DFT results

1. decomposition of surface-bound CH3N(CH2)CH3 to surface-bound CH3N(CH)CH3 and hydrogen adatom on Co(0001): r²SCAN+rVV10//rev-vdW-DF2 (remark: not checked against measurements) ΔEr (each adsorbed species calculated separately) 0.03 eV
2. a 2-atom Cu cluster on monolayer MoS2, lowest form found, unreacted with the surface: HSE06+D3(BJ)//r²SCAN+rVV10 (remark: the same calculation in r2SCAN+rVV10 missed its lab check) energy gain per atom on clustering of isolated adatoms (positive if clustering is favourable) 0.23 eV, detachment energy of one atom to an isolated adatom 0.46 eV, cluster binding energy per atom with respect to atoms in vacuum (> 0 if bound) 1.69 eV
3. amorphous form of Ga2O3, Ga atom (bonded to 5 O at 1.88 to 1.99 Å), melt-quench model no. 4, without defects: r²SCAN with semicore states (remark: such values missed their lab check; a learned potential made the glass) NQCC C_Q for Ga-71 15.7 MHz
4. diamond cubic Si (Fd-3m), B on Si's site next to interstitial Co, charge 0, spin 1, about C3v symmetry, nucleus: Co with 1 B at 2.17 Å and 9 Si at 2.44 to 2.79 Å, part of the defect and with the most spin: DFT-HSE06 (remark: not checked against measurements) ⁵⁹Co nuclear quadrupole coupling constant -9.63 MHz, asymmetry of the EFG tensor 0.00